According to DFT (r2SCAN), ordered Ti0.5Zr0.5Zn (No. 225) (same cell size and shape as HfZrZn2) (remark: doubtful) has a λ_e-ph of 0.096 and an electron MFP at 300 K of 14.41 nm.

At the DFT-PBEsol level, lithium copper germanide (LiCu2Ge) (No. 225) shows a λ_e-ph of 0.349 and an electron MFP at 300 K of 15.25 nm.